Calculated properties

AgCu2Sn in Pmmn, (1 0 0) surface plane, 8.8 Å thin film
functional: PW91
remark: doubtful
average DOS within approximately ±0.2 eV of the Fermi level: 0.253 states/eV per atom

Al3PAs2 in P3m1, neutral Li interstitial (Li_i), 24 atoms per supercell, pure elements as reference
functional: WC
formation energy: 0.3 eV

BN in P-6m2, C substituting for N (site 1 of 2), 1 in 18
functional: rev-vdW-DF2
length of lattice vector a: 2.522 Å
c-axis lattice parameter: 6.457 Å
mean distance between the dopant and its 3 nearest neighbours: 1.506 Å
relative change in mean atomic volume: 0.518 %

TeSe in P2, neutral Se vacancy (V_Se) (next to 1 Se and 1 Te), 24-atom supercell
functional: LDA
theoretical E_LUMO − E_HOMO: 0.000 eV

ordered Sn0.5Si0.5O2 in Pc, N atom occupying an O lattice site (N_O) (site 3 of 4), with 6.25% nitrogen
functional: r²SCAN
theoretical maximum bandgap in the neighbourhood of the Fermi energy: 2.020 eV
theoretical E_LUMO − E_HOMO: 2.020 eV

PtHgSn in F-43m, (1 1 0) surface plane, 9.1 Å thin film
functional: PBEsol
E_vac − E_F: 4.6 eV

ordered AlP0.8As0.2 in I-4, (1 0 0) surface plane, 13.1 Å thin film
functional: PBEsol
electron affinity (EA): 4.7 eV

GaAlP2 in P-4m2, neutral P-on-Al antisite, 32-atom cell, from the pure elements
functional: MS2
remark: doubtful: it includes the strain energy of another functional's geometry
formation energy: 4.0 eV

ordered Ni2Ge0.5Si0.5 in Pmn21
functional: MACE-MPA-0 (machine-learned potential)
volume: 11 Å3/atom

Fe2PtPd in Pmmm, (1 1 0) surface plane, 6.5 Å thin film
functional: vdW-DF
average DOS within approximately ±0.2 eV of the Fermi level: 0.836 states/eV per atom
spin polarization P close to the Fermi level: -70.25 %
maximum atom-resolved spin moment: 3.087 μ_B

β-Si3N4 in P63/m, In substituting for Si, 8.33% In
functional: PBEsol
theoretical maximum bandgap in the neighbourhood of the Fermi energy: 3.952 eV
theoretical E_LUMO − E_HOMO: 0.000 eV
measured: undoped Si3N4 (amorphous): band gap 5.0 eV (approximate value)

cubic SrHfO3 in Pm-3m, neutral O self-interstitial (O_i), 40 atoms per supercell, pure elements as reference
functional: PBE
formation energy: 2.1 eV

Ti2CuAl in Pmmm
functional: PBEsol
length of lattice vector a: 2.880 Å
cell length b: 3.872 Å
c-axis lattice parameter: 5.272 Å

Al3PSb2 in Cm, Sn atom occupying an Al lattice site (Sn_Al) (next to 2 P and 2 Sb), 1/15 substitution
functional: PBEsol
length of lattice vector a: 7.269 Å
cell length b: 12.57 Å
c-axis lattice parameter: 4.272 Å
mean distance between the dopant and its 4 nearest neighbours: 2.759 Å
relative change in mean atomic volume: 1.671 %

MgHg2 in I4/mmm
functional: PBEsol
average DOS within approximately ±0.2 eV of the Fermi level: 0.274 states/eV per atom
mean Fermi velocity ⟨v_F⟩: 10.31 10⁵ m/s

SrZnPF in P4/nmm, (100) surface, 4.0 Å film
functional: PBE0@PBE
electron affinity (EA): 2.6 eV

Cu2Sb-type MnAlGe in P4/nmm, Co substituting for Mn, 25% Co
functional: PBEsol
length of lattice vector a: 3.869 Å
c-axis lattice parameter: 5.708 Å
mean distance between the dopant and its 12 nearest neighbours: 2.574 Å
relative change in mean atomic volume: -0.943 %

NbAs2 in C2/m, (100) surface, 16.4 Å film
functional: rSCAN
remark: doubtful: it includes the strain energy of another functional's geometry
surface energy γ: 1.6 J m-2

Ir2AlSi2 in P-3m1, Cu atom occupying an Ir lattice site (Cu_Ir), with 16.7% copper
functional: PBEsol
average DOS within approximately ±0.4 eV of the Fermi level: 0.152 states/eV per atom

ordered Ba0.5Sr0.5Pb3 in Fm-3m
functional: LAK
remark: doubtful: it includes the strain energy of another functional's geometry
ΔE_f: -0.4 eV/atom

LaFeGe3 in I4mm, (1 0 0) surface plane, 4.3 Å thin film
functional: PBEsol
average DOS within approximately ±0.2 eV of the Fermi level: 0.785 states/eV per atom
spin polarization P close to the Fermi level: -51.46 %
maximum atom-resolved spin moment: 2.129 μ_B

Sb3GaSe4Te2, neutral Sb on the Te site (Sb_Te) (site 2 of 2) in a sheet, 20-atom supercell
functional: PBE
z_max − z_min of the atomic positions: 8.306 Å
average nearest-neighbor outward relaxation at the defect site: -0.162 Å
largest displacement of a host atom: 0.499 Å

In2CS in R3m, (11-20) surface plane, 5.7 Å thin film
functional: PBEsol
electron affinity (EA): 4.4 eV

Li2CuP in P63/mmc, Mg atom occupying a Li lattice site (Mg_Li), 1/16 substitution
functional: r²SCAN
ΔE_sub: 1.0 eV